Simulation summary

α-cristobalite SiO2(101) with a single-silanol density of 4.9 nm⁻², band of the O-H stretch of weakly hydrogen-bonded OH bonded to Si (the higher in wavenumber of 2 such; 3 modes per cell) at the reacting site before the step O-H* + HfBr4 → O-HfBr3* + HBr, cell covering 1.6 square nanometres
functional: DFT (PBEsol)
remark: such values missed their lab check in r2SCAN+rVV10
harmonic vibrational frequency (intensity-weighted average): 3588 cm^-1